First-principles data

tetragonal LiNaSe in P4/nmm by PBEsol -> me* 0.23 m_e
cubic Na3SeO4F in P-43m by r2SCAN -> me* 0.58 m_e
triclinic CdAu2GeSe2S2 in P1 by HLE17 -> me* 0.55 m_e
Ag2Zn2In2Te3Se3 in P1 by r2SCAN+D4+SOC (remark: doubtful: the gap is so narrow that the bands may be inverted) -> me* 0.06 m_e
Li2MgI4 in Cmmm by PBEsol -> me* 0.43 m_e
trigonal YCdCsF6 in P312 by BEEF-vdW -> me* 0.67 m_e
rhombohedral Mo2SSe2Te in R3m by MS0 -> me* 0.60 m_e
monoclinic InCsI2 in C2/c by r2SCAN -> me* 0.61 m_e